{"formula": "Cu2BeGeTe4", "sg": "I-4, #82", "xc": "r²SCAN+SOC", "remark": "The undoped crystal's own electrons and holes change the coefficient by 10 μV/K or more up to 10¹⁹ per cm³ at 300 K, up to 10²⁰ at 600 K and up to 10²⁰ at 900 K, and the second set's often at heavier doping and lower temperature too. Those values, of which some even have their sign reversed, hang on the gap, and on giving electrons and holes the same relaxation time. r2SCAN usually makes a gap too narrow. HSE06 gives these bands a gap of 0.52 eV", "intrinsic carrier density at 300 K [cm^-3]": 3.2e+18, "intrinsic carrier density at 600 K [cm^-3]": 1.5e+19, "intrinsic carrier density at 900 K [cm^-3]": 3.9e+19}
{"formula": "InTe", "sg": "R3m, #160", "xc": "r²SCAN+SOC", "remark": "The undoped crystal's own electrons and holes change the coefficient by 10 μV/K or more up to 10¹⁸ per cm³ at 900 K, and the second set's often at heavier doping and lower temperature too. Those values hang on the gap, and on giving electrons and holes the same relaxation time. r2SCAN usually makes a gap too narrow. HSE06 gives these bands a gap of 0.90 eV", "intrinsic carrier density at 600 K [cm^-3]": 5e+16, "intrinsic carrier density at 900 K [cm^-3]": 8.2e+17}
{"formula": "LaAuSn", "sg": "P63mc, #186", "xc": "r²SCAN+SOC", "remark": "The undoped crystal's own electrons and holes change the coefficient by 10 μV/K or more up to 10²⁰ per cm³ at 300 K, up to 10²⁰ at 600 K and up to 10²⁰ at 900 K, and the second set's often at heavier doping and lower temperature too. Those values, of which some even have their sign reversed, hang on the overlap, and on giving electrons and holes the same relaxation time. r2SCAN can close a real gap", "intrinsic carrier density at 300 K [cm^-3]": 9.1e+19, "intrinsic carrier density at 600 K [cm^-3]": 1.6e+20, "intrinsic carrier density at 900 K [cm^-3]": 2.6e+20}
{"formula": "SnSe2", "sg": "R-3m", "xc": "HSE06+SOC", "intrinsic carrier density at 600 K [cm^-3]": 2.1e+16, "intrinsic carrier density at 900 K [cm^-3]": 8.4e+17}
{"formula": "Ru2Si3", "sg": "Pbcn", "xc": "r²SCAN+SOC", "remark": "The undoped crystal's own electrons and holes change the coefficient by 10 μV/K or more up to 10¹⁸ per cm³ at 900 K, and the second set's often at heavier doping and lower temperature too. Those values hang on the gap, and on giving electrons and holes the same relaxation time. HSE06 gives these bands a gap of 1.08 eV", "intrinsic carrier density at 600 K [cm^-3]": 8.9e+16, "intrinsic carrier density at 900 K [cm^-3]": 1.5e+18}
{"formula": "Ag2GeTe2S", "sg": "Cmc21, #36", "xc": "r²SCAN+SOC", "remark": "The undoped crystal's own electrons and holes change the coefficient by 10 μV/K or more up to 10¹⁸ per cm³ at 300 K, up to 10¹⁹ at 600 K and up to 10²⁰ at 900 K, and the second set's often at heavier doping and lower temperature too. Those values, of which some even have their sign reversed, hang on the gap, and on giving electrons and holes the same relaxation time. r2SCAN usually makes a gap too narrow. HSE06 gives these bands a gap of 0.62 eV", "intrinsic carrier density at 300 K [cm^-3]": 1.2e+17, "intrinsic carrier density at 600 K [cm^-3]": 3.5e+18, "intrinsic carrier density at 900 K [cm^-3]": 2.2e+19}
{"formula": "TiGeTe4", "sg": "Cmc21, #36", "xc": "r²SCAN+SOC", "remark": "The undoped crystal's own electrons and holes change the coefficient by 10 μV/K or more up to 10¹⁸ per cm³ at 300 K, up to 10¹⁹ at 600 K and up to 10²⁰ at 900 K, and the second set's often at heavier doping and lower temperature too. Those values hang on the gap, and on giving electrons and holes the same relaxation time. r2SCAN usually makes a gap too narrow. HSE06 gives these bands a gap of 0.61 eV", "intrinsic carrier density at 300 K [cm^-3]": 1.6e+17, "intrinsic carrier density at 600 K [cm^-3]": 6.6e+18, "intrinsic carrier density at 900 K [cm^-3]": 3.5e+19}
{"formula": "LuCuS2", "sg": "P3m1, #156", "xc": "r²SCAN+SOC", "intrinsic carrier density at 900 K [cm^-3]": 1.1e+16}
{"formula": "MgIn2Se4", "sg": "R-3m", "xc": "r²SCAN+SOC", "remark": "The undoped crystal's own electrons and holes change the coefficient by 10 μV/K or more up to 10¹⁹ per cm³ at 900 K, and the second set's often at heavier doping and lower temperature too. Those values, of which some even have their sign reversed, hang on the gap, and on giving electrons and holes the same relaxation time. r2SCAN usually makes a gap too narrow. HSE06 gives these bands a gap of 1.17 eV", "intrinsic carrier density at 600 K [cm^-3]": 1.8e+16, "intrinsic carrier density at 900 K [cm^-3]": 4.2e+17}
{"formula": "SmAgPb", "sg": "P63mc", "xc": "hybrid DFT (HSE06)", "intrinsic carrier density at 300 K [cm^-3]": 3e+20, "intrinsic carrier density at 600 K [cm^-3]": 3.2e+20, "intrinsic carrier density at 900 K [cm^-3]": 3.6e+20}
{"formula": "MgSnP2", "sg": "I-42d", "xc": "r²SCAN+SOC", "intrinsic carrier density at 900 K [cm^-3]": 1.2e+15}
{"formula": "Rh2TeO6", "sg": "P42/mnm, #136", "xc": "HSE06+SOC", "intrinsic carrier density at 900 K [cm^-3]": 6.2e+16}
{"formula": "AgAlTeSe", "sg": "I212121, #24", "xc": "r²SCAN+SOC", "intrinsic carrier density at 900 K [cm^-3]": 3.8e+15}
{"formula": "Li2B2Se5", "sg": "C2/c", "xc": "r²SCAN+SOC", "intrinsic carrier density at 900 K [cm^-3]": 1e+15}
{"formula": "Sc3RhC4", "sg": "C2/m", "xc": "r²SCAN+SOC", "remark": "The undoped crystal's own electrons and holes change the coefficient by 10 μV/K or more up to 10²¹ per cm³ at 300 K, up to 10²¹ at 600 K and up to 10²¹ at 900 K, and the second set's often at heavier doping and lower temperature too. Those values hang on the overlap, and on giving electrons and holes the same relaxation time. r2SCAN can close a real gap", "intrinsic carrier density at 300 K [cm^-3]": 6.7e+20, "intrinsic carrier density at 600 K [cm^-3]": 8.6e+20, "intrinsic carrier density at 900 K [cm^-3]": 1.1e+21}
{"formula": "AgCuAl2O4", "sg": "P-6m2, #187", "xc": "r²SCAN+SOC", "remark": "The undoped crystal's own electrons and holes change the coefficient by 10 μV/K or more up to 10¹⁸ per cm³ at 900 K, and the second set's often at heavier doping and lower temperature too. Those values hang on the gap, and on giving electrons and holes the same relaxation time. r2SCAN usually makes a gap too narrow. HSE06 gives these bands a gap of 2.34 eV", "intrinsic carrier density at 900 K [cm^-3]": 2.1e+17}
{"formula": "MgHgTe2", "sg": "P-4m2, #115", "xc": "r²SCAN+SOC", "remark": "The undoped crystal's own electrons and holes change the coefficient by 10 μV/K or more up to 10¹⁸ per cm³ at 900 K, and the second set's often at heavier doping and lower temperature too. Those values hang on the gap, and on giving electrons and holes the same relaxation time. r2SCAN usually makes a gap too narrow. HSE06 gives these bands a gap of 1.13 eV", "intrinsic carrier density at 600 K [cm^-3]": 4.7e+15, "intrinsic carrier density at 900 K [cm^-3]": 1.4e+17}
{"formula": "Ag5BiSe4", "sg": "Immm", "xc": "HSE06+SOC", "intrinsic carrier density at 300 K [cm^-3]": 1.2e+16, "intrinsic carrier density at 600 K [cm^-3]": 1.7e+18, "intrinsic carrier density at 900 K [cm^-3]": 1.2e+19}
{"formula": "LaMgCuP2", "sg": "P3m1, #156", "xc": "r²SCAN+SOC", "remark": "The undoped crystal's own electrons and holes change the coefficient by 10 μV/K or more up to 10¹⁸ per cm³ at 600 K and up to 10¹⁹ at 900 K, and the second set's often at heavier doping and lower temperature too. Those values hang on the gap, and on giving electrons and holes the same relaxation time. r2SCAN usually makes a gap too narrow. HSE06 gives these bands a gap of 1.03 eV", "intrinsic carrier density at 600 K [cm^-3]": 1.1e+17, "intrinsic carrier density at 900 K [cm^-3]": 2.4e+18}
{"formula": "AgScSnS4", "sg": "Imma, #74", "xc": "HSE06+SOC", "intrinsic carrier density at 600 K [cm^-3]": 5.6e+15, "intrinsic carrier density at 900 K [cm^-3]": 2.3e+17}
{"formula": "Zr2Ni2AlBi", "sg": "I-42d, #122", "xc": "r²SCAN+SOC", "remark": "The undoped crystal's own electrons and holes change the coefficient by 10 μV/K or more up to 10¹⁹ per cm³ at 600 K and up to 10²⁰ at 900 K, and the second set's often at heavier doping and lower temperature too. Those values, of which some even have their sign reversed, hang on the gap, and on giving electrons and holes the same relaxation time. HSE06 gives these bands a gap of 0.68 eV", "intrinsic carrier density at 600 K [cm^-3]": 5.7e+17, "intrinsic carrier density at 900 K [cm^-3]": 1e+19}
{"formula": "Zr2TiSe6", "sg": "C2/m", "xc": "HSE06+SOC", "intrinsic carrier density at 300 K [cm^-3]": 2.4e+15, "intrinsic carrier density at 600 K [cm^-3]": 8.1e+17, "intrinsic carrier density at 900 K [cm^-3]": 8e+18}
{"formula": "Sb2SeS2", "sg": "C2/m", "xc": "HSE06+SOC", "intrinsic carrier density at 900 K [cm^-3]": 2.5e+16}
{"formula": "KAu(SO4)2", "sg": "C2/c, #15", "xc": "r²SCAN+SOC", "remark": "The holes are so heavy that they may hop rather than move in bands, which the calculation assumes", "intrinsic carrier density at 900 K [cm^-3]": 6.5e+15}